{"formula": "hexagonal CW", "sg": "P-6m2", "case": "Ru_i migration", "xc": "DFT (r2SCAN)", "QTAIM (Bader) net atomic charge of Ru at the saddle point [e]": -0.36, "local magnetic moment on Ru in the transition state [Bohr magnetons]": 0.0, "defect relaxation volume in the saddle-point configuration [Å^3]": 18.2, "minimum Ru-C distance at the transition state [Å]": 2.02, "minimum Ru-W distance at the transition state [Å]": 2.27}
{"formula": "amorphous InGaZnO4 generated with a cooling rate of 3 K/ps", "case": "Zn atom (bonded to 4 O at 1.88 to 2.36 Å), quenched sample no. 3, free of defects", "xc": "DFT (r2SCAN)", "remark": "such values missed their lab check; a learned potential made the glass", "nuclear quadrupole coupling constant C_Q of ⁶⁷Zn [MHz]": 39.2, "electric-field-gradient (EFG) asymmetry η": 0.81}
{"formula": "(0001) surface of β-Si3N4 bearing 6.0 NH2 and 6.0 NH per square nanometer", "case": "band of the twist of NH2 bonded to Hf and Si (one mode per cell) at the reacting site after the step N-H* + Hf(NEtMe)4 → N-Hf(NEtMe)3* + HNEtMe, 1.5 nm² supercell", "xc": "rev-vdW-DF2", "remark": "not checked against measurements; the product may have lower forms", "out-of-plane IR intensity per cell [km/mol]": 0.8}
{"formula": "non-crystalline SiO2 with 4.1 surface OH groups per square nanometer", "case": "reaction [CHO2]* + Hf(NMe2)4 → NMe2* + [CHO2]Hf(NMe2)3 (Hf(NMe2)4 = tetrakis(dimethylamido)hafnium) at a full inhibitor layer of HCOOH (bound by HCOOH + OH* → CHO2* + H2O; 4.1 per nm²), 1.45 nm² supercell, gas pressure 10 Pa", "xc": "transition-state theory on r2SCAN+rVV10", "remark": "not checked against measurements; an unconfirmed saddle; one patch of a glass that a learned potential made; the slab has a lower form; with estimated vibrations", "log10 of the net rate per site in s⁻¹ at 150 °C, for this reaction in the absence of competing ones": -8.5, "log10 of the net rate per site in s⁻¹ at 250 °C, for this reaction in the absence of competing ones": -8.0, "log10 of the net rate per site in s⁻¹ at 350 °C, for this reaction in the absence of competing ones": -7.5}
{"formula": "the aqueous cleavage of the Si-C bond of Si(OH)3-CH2SiH3 (a cluster model of SiC or SiCO) by water", "case": "3 further explicit waters, in pure water, associative path", "xc": "ωB97M-V/C-PCM//B3LYP-D4", "remark": "this method missed its lab check; in ωB97M-V/SMD it lies below a neighboring minimum, so is no barrier from that side", "Gibbs activation energy ΔG‡ of TS1 measured from the separate reactants (2 H transfers with formation of the Si-O bond, 25 °C) [kJ mol⁻¹]": 117.2}
{"formula": "amorphous mixed oxide of indium, gallium and zinc in the atomic proportions 10:1:1", "case": "In atom (bonded to 5 O; 2.57 Å from the defect) at interstitial H (charge +1; as a hydroxyl; nearest metals In at 2.5 Å, In at 2.6 Å, Zn at 2.8 Å, In at 3.1 Å and Ga at 3.3 Å)", "xc": "DFT (r2SCAN)", "remark": "not checked against measurements; a learned potential made the glass; without the cell's charged background, about 0.2 eV higher per unit of positive charge; with the core hole its sign may differ", "In 1s BE shift (initial state only) vs. mean In BE of the defect-free film [eV]": 0.51, "initial-state chemical shift of the In 1s XPS binding energy from the same atom's defect-free value [eV]": 0.34}
{"formula": "the reaction SiH4* + Cl* → SiH3* + HCl* on Co/Si-terminated CoSi(100)", "xc": "RPBE//rev-vdW-DF2", "remark": "not checked against measurements", "ΔE_rxn (species adsorbed separately) [eV]": 0.63}
{"formula": "the aqueous cleavage of the Si-H bond of SiH(SiH3)2-H (a cluster model of silicon) by HF with acetic acid", "case": "3 further explicit waters, etchant at 1 mol/L, its parts already together, associative path", "xc": "LC-ωPBE-D3(BJ)/SMD//B3LYP-D4", "remark": "this method missed its lab check; the change with temperature is unreliable", "log10 of the pseudo-first-order Eyring rate constant per bond in s⁻¹ at 80 °C and 1 mol/L preassociated etchant": -1.2}
{"formula": "amorphous Ga2O3", "case": "Ga atom (neighbours O at 1.84, 1.84, 1.85 and 1.86 Å; nearest metal Ga at 3.09 Å; 4.5 Å from the defect) at an O vacancy holding one H (charge 0; as H on metal; the missing O was bonded to 3 Ga; nearest metals Ga at 1.8 Å, Ga at 2.0 Å, Ga at 2.2 Å, Ga at 3.2 Å and Ga at 3.3 Å)", "xc": "DFT (r2SCAN)", "remark": "not checked against measurements; a learned potential made the glass; this method's Ga and In couplings were 30 to 70% too small in two measured radicals; the isotropic part lacks core polarization; this form is never the stable one in HSE06", "⁶⁹Ga isotropic hyperfine coupling constant [MHz]": 128, "smallest-magnitude principal component of the ⁶⁹Ga HFC tensor [MHz]": 125, "intermediate-magnitude principal component of the gallium-69 hyperfine interaction [MHz]": 125, "principal ⁶⁹Ga hyperfine coupling constant of largest magnitude [MHz]": 134}
{"formula": "polar orthorhombic Hf0.5Zr0.5O2 doped with 6.25% Y (cation-site basis) with both compensating (1.56%) and uncompensated (3.12%) vacancies on the O sites", "case": "0 GPa, Hf15Zr15Y2O61 quasirandom supercell, single configuration", "xc": "r2SCAN+rVV10", "Q_Bader(Y), mean [e]": 2.23, "Q_Bader(Hf), mean [e]": 2.66, "Q_Bader(Zr), mean [e]": 2.59, "Q_Bader(O), mean [e]": -1.36}
{"formula": "unsupported (110) nanosheet comprising 5 cationic layers of t-HfO2 (P42/nmc)", "case": "indexed with a = 3.6 Å, b = 3.6 Å, c = 5.2 Å, no adsorbates, symmetry imposed", "xc": "one-shot HSE06 on r2SCAN+rVV10 orbitals and geometries", "remark": "not checked against measurements; keeps its phase only while its symmetry is held; the k-mesh can miss a band edge", "electron affinity from the bulk CBM, averaged over both surfaces [eV]": 2.65}
{"formula": "adsorbate-free Ru (0001) facet", "case": "reacted ZnMe2 (split into CH3Zn (on Ru) and CH3 (on Ru)), adsorbed at an areal density of 0.99/nm²", "xc": "r2SCAN on r2SCAN+rVV10 geometries", "remark": "other products may be lower", "Φ (with adsorbate) [eV]": 4.82}
{"formula": "the gas-phase ion-pair formation e⁻ + WF3(NH2) → WF2(NH2)⁺ + F⁻ + e⁻", "xc": "PBE0-D3(BJ)//ωB97X-D3(BJ)", "remark": "not checked against measurements; a ground state's spin is unsure", "0 K thermochemical limit for the reaction [eV]": 9.48}
{"formula": "aqueous half-reaction [Cu(OH)(H2O)5]⁺ + e⁻ ⇌ [Cu(OH)(H2O)] + 4 H2O", "xc": "ωB97M-V/C-PCM//B3LYP-D4 with no outer waters and a literature proton hydration energy", "remark": "the same calculation in ωB97M-V/SMD missed its lab check", "E°_red (vs. SHE) [V]": 0.58}
{"formula": "gaseous GaF2Br", "case": "name: bromodifluorogallium", "xc": "ωB97X-D3(BJ)", "center-to-ligand Ga-F separation [Å]": 1.735, "distance between the gallium and bromine atoms [Å]": 2.229, "Br–Ga–F angle [degrees]": 122, "angle subtended at Ga by two F atoms [degrees]": 116}
{"formula": "alpha-Al2O3", "case": "substitutional Ca on the Al site (CaAl), lowest-energy configuration for each charge state", "xc": "hybrid DFT (HSE06)", "remark": "not checked against measurements", "relaxation volume at charge -1, Fermi level at the top of the valence band [Å^3]": 12.7, "ΔV_rel (q = -1, E_F = E_C) [Å^3]": 4.5, "linear strain dependence of the formation energy under in-plane biaxial tension on (001), defect charge -1, Fermi level pinned at the valence band edge [meV/%]": -473, "strain derivative of the defect formation energy under uniaxial tension along [100], charge state -1, Fermi level at the VBM [meV/%]": -166}
{"formula": "an extra La atom in amorphous SiBCN with 8% H", "case": "Fermi level at mid-gap", "xc": "HSE06 on r2SCAN geometries", "remark": "not checked against measurements; the glass is a bond-switching model; the guest binds to a flaw of the glass in some cells", "energetically favored charge state [e]": 1}
{"formula": "stack of α-In2Se3-type In2S3 (fourfold side up), α-In2Se3-type In2S3 (fourfold side up) and α-In2Se3-type In2S3 (fourfold side down) (bottom to top) in AcBbA BaCcB CaAbC stacking", "case": "stacking written from the bottom layer up, anion sites capitalized", "xc": "rev-vdW-DF2 with spin-orbit coupling", "remark": "not checked against measurements; rough, as the gap is nearly or fully closed", "valence band edge relative to the vacuum level above the top surface (at 0.29 of the distance from Γ to M) [eV]": -6.174, "VBM weight on layer 1 from the bottom [%]": 100, "VBM weight on layer 2 from the bottom [%]": 0.00, "VBM weight on layer 3 from the bottom [%]": 0.00, "conduction-band minimum (CBM) located 0.07 of the way from Γ to K, measured from the upper-surface vacuum level [eV]": -6.208, "fraction of the CBM probability density in layer 1 from the bottom [%]": 90}
{"formula": "cubic AsB", "sg": "F-43m", "case": "substitutional F on the As site (FAs), 1E20 defects/cm3, defect charge +1 e, 1 unpaired e⁻, F relaxed away from the ideal site, free-carrier scattering not included", "xc": "HSE06 (partly with r2SCAN force constants) + T-matrix and Boltzmann transport", "remark": "the same calculation in r2SCAN missed its lab check on dopants that give free carriers; leaves out scattering by the defect's spin or reorientation; from a small supercell, whose images affect the defect strongly", "phononic thermal conductivity k_ph at 200 K [W/(m K)]": 124, "phononic thermal conductivity k_ph at 400 K [W/(m K)]": 78.1, "phononic thermal conductivity k_ph at 600 K [W/(m K)]": 63.4}
{"formula": "second transition state in the aqueous oxidation of the Ge-Si bond of GeH(GeH3)2-SiH3 (a cluster model of SiGe) by H2O2", "case": "3 further explicit waters, etchant at 1 mol/L, multistep oxidation; at this point: Ge-O forms, Ge-Si breaks, O-O breaks and 2 H transfers", "xc": "B3LYP-D4/C-PCM", "Ge–Si distance to the leaving group [Å]": 2.597, "imaginary frequency magnitude [cm^-1]": 338, "length of the forming Ge–O bond [Å]": 2.731, "angle between the incoming and leaving groups at the reaction center [degrees]": 38}
{"formula": "antipolar orthorhombic (Pbca) Hf0.5Zr0.5O2 with Al on 6.25% of the cation sites and compensating vacancies on 1.56% of the O sites", "case": "clamped to the polar phase's (111) plane at +2% biaxial strain, in its own lowest orientation, one quasi-random Hf15Zr15Al2O63 cell", "xc": "DFT (PBEsol)", "remark": "not checked against measurements", "shortest axis of the pseudocubic unit cell [Å]": 5.036, "intermediate edge length of the pseudocubic cell [Å]": 5.087, "long-axis lattice parameter of the pseudocubic cell [Å]": 5.248}
{"formula": "Cl ingress at the Al-terminated (100) face of RuAl", "case": "Cl coverage 1.4 atoms/nm², from the most stable surface site to the most stable subsurface site up to 2.15 Å deep", "xc": "BEEF-vdW on rescaled rev-vdW-DF2 geometries", "remark": "not checked against measurements; a lower route may have been missed; the saddle leads to a state with a displaced host atom", "overall activation barrier E_a (not ZPE-corrected) [eV]": 7.80}
{"formula": "otherwise clean Si(001)-(2×1) with rebonded SB step edges", "case": "reaction CH3* + H* → CH4(g) (recombinative desorption) at two neighbouring rebonded atoms at a step's foot (Si-CH3 and Ge-H), surface cell area 4.73 nm²", "xc": "transition-state theory on RPBE//r2SCAN+rVV10", "remark": "r2SCAN+rVV10 missed its lab check on barriers; its electronic state is in doubt; the steps were kept buckled, though a level form with spins is lower in some methods", "decadic logarithm of the kinetic constant for passing over the barrier, k in s⁻¹, at 400 °C": -5.1, "decadic logarithm of the kinetic constant for passing over the barrier, k in s⁻¹, at 600 °C": -0.9, "decadic logarithm of the kinetic constant for passing over the barrier, k in s⁻¹, at 800 °C": 1.8, "decadic logarithm of the kinetic constant for passing over the barrier, k in s⁻¹, at 1000 °C": 3.6}
{"formula": "gas-phase dissociation GeCl(NMe2) → GeCl + NMe2", "xc": "B2GP-PLYP-D3(BJ)//ωB97X-D3(BJ)", "remark": "not checked against measurements", "energy required to break the bond at T = 0 K [eV]": 3.41}
{"formula": "w-AlN(0001) capacitor with VO2-terminated SrVO3(001) electrodes under short-circuit boundary conditions", "case": "8 cation planes thick, cubic perovskite SrVO3 strained to fit the film, abrupt single-domain model, at the interface that the polarization points away from", "xc": "r2SCAN+rVV10", "remark": "not checked against measurements; an electrode reconstructed", "number of contacts from film N to electrode V, normalized by interface area [per nm²]": 12.0, "minimum d(N–V) across the interface (film N, electrode V) [Å]": 1.86, "average contact length d_avg from nitrogen in the film to vanadium in the electrode [Å]": 2.23, "number of contacts from film Al to electrode V, normalized by interface area [per nm²]": 13.3, "minimum d(Al–V) across the interface (film Al, electrode V) [Å]": 2.71, "average contact length d_avg from aluminum in the film to vanadium in the electrode [Å]": 2.89}
{"formula": "amorphous mixed oxide of indium, gallium and zinc in the atomic proportions 1:4:1", "case": "Ga atom (neighbours O at 1.82, 1.86 and 1.94 Å; H at 1.56 Å; nearest metal Ga at 3.02 Å; 1.56 Å from the defect) at an O vacancy holding one H (charge +1; as H on metal; the missing O was bonded to 3 Ga; nearest metals Ga at 1.8 Å, Ga at 2.3 Å, Ga at 2.8 Å, Ga at 3.0 Å and Ga at 3.1 Å)", "xc": "HSE06 ΔSCF on r2SCAN geometries", "remark": "not checked against measurements; a learned potential made the glass; without the cell's charged background, about 0.2 eV higher per unit of positive charge", "ΔBE(Ga 2p) relative to the Ga mean in the defect-free film [eV]": 0.08}
{"formula": "bare Rh(111)", "case": "Cl atom (bonded to Ta, and to Rh of the surface; one of 2 alike) of intact adsorbed TaCl5, coverage 1.01 per nm²", "xc": "r2SCAN ΔSCF on r2SCAN+rVV10 geometries", "remark": "its lab check passed, but had no case like this", "Cl 2p3/2 core-level binding energy (CLBE, Fermi-level reference, aligned to one measured peak) [eV]": 198.79}
{"formula": "the aqueous cleavage of the Ge-H bond of GeH2(SiH3)-H (a cluster model of SiGe) by OH⁻", "case": "3 further explicit waters, etchant at 1 mol/L, direct path with no adduct", "xc": "ωB97M-V/SMD//B3LYP-D4", "remark": "this method missed its lab check; no saddle was found, so a constrained structure stands in for it", "G(TS1) − G(separated reactants) for Ge-O formation and Ge-H cleavage at 25 °C [kJ mol⁻¹]": 119.4}
{"formula": "bare TiN(100) surface", "case": "reaction BuCCH → C6H9* + H* (by C-H scission, with the H going to the surface's N; BuCCH = 1-hexyne), 1.16 nm² surface unit cell", "xc": "r2SCAN+rVV10", "H–N separation at the saddle point for the bond that forms [Å]": 1.29, "d_TS(C–H) of the bond cleaved in the reaction [Å]": 1.42, "minimum possible magnitude of the transition state's imaginary frequency [cm^-1]": 1236}
{"formula": "titanium-doped SnO2 (P42/mnm) with [Ti_Sn] = 5.7×10²⁰ cm⁻³ (2.08% of that sublattice)", "case": "neutral dopants arranged periodically, fixed undoped r2SCAN cell, without spin-orbit interaction", "xc": "DFT (r2SCAN)", "remark": "not checked against measurements", "mean energy of the second-lowest Ti d level in the conduction band (above the valence band edge) [eV]": 3.48, "bottom of the second-lowest Ti d level in the conduction band (above the valence band edge) [eV]": 3.34, "top of the second-lowest Ti d level in the conduction band (above the valence band edge) [eV]": 3.54, "filling of the second-lowest Ti d level in the conduction band [%]": 0.0, "share on Ti of the second-lowest Ti d level in the conduction band [%]": 78}
{"formula": "MoS2", "sg": "P63/mmc", "case": "cleavage on the (0001) plane, 2H polytype, cut between atomic planes 3.10 Å apart, with S outermost on both sides", "xc": "r2SCAN+rVV10", "decohesion stress at 1.05 Å opening without atomic relaxation [GPa]": 1.60, "decohesion stress at 1.4 Å opening without atomic relaxation [GPa]": 1.28, "decohesion stress at 1.9 Å opening without atomic relaxation [GPa]": 0.88, "decohesion stress at 2.6 Å opening without atomic relaxation [GPa]": 0.53, "decohesion stress at 3.6 Å opening without atomic relaxation [GPa]": 0.27}
{"formula": "monoclinic HfO2(010) between W(110) electrodes", "case": "W atom (bonded to 2 O at 2.10 to 2.14 Å and 6 W at 2.66 to 3.29 Å; in the electrode's outer plane) in a stack", "xc": "PBEsol ΔSCF on r2SCAN geometries", "remark": "atoms' shifts narrowly missed their lab check; one small model of the interface", "W 4f7/2 core-electron binding energy (CEBE) from the Fermi level, with one-line calibration to experiment [eV]": 31.58, "W 4f core-level shift (CLS) with respect to the mean line inside the electrode [eV]": 0.49, "tungsten 4f binding energy shift excluding final-state screening, measured from the average line inside the electrode [eV]": 0.63, "final-state term of ΔE_B(W 4f) relative to the mean E_B in the electrode interior [eV]": -0.14}